Computed values

According to ωB97X-D3(BJ), the bimolecular gas-phase abstraction step GeH3 + MoCl4 → GeH3Cl + MoCl3 has a reacting Mo-Cl bond length in reactant 1 of 2.22 angstrom, a Mo-Cl Mayer BO (reacting bond, reactant 1) of 1.12 and a first reactant's Hirshfeld charge on molybdenum of 0.61 e.